First-principles data

[rSCAN] AlPb2NbO6 (Pmm2), N_O center (site 4 of 5), doped with 16.7% nitrogen: total spin moment m_s of the cell = 1 Bohr magnetons, max. atomic spin moment m_s = 0.535 Bohr magnetons
[PBEsol] CdHgSTe (R3m), Cu_Cd center, 1/7 substitution (remark: doubtful): total spin moment m_s of the cell = 0.220 Bohr magnetons, max. atomic spin moment m_s = 0.040 Bohr magnetons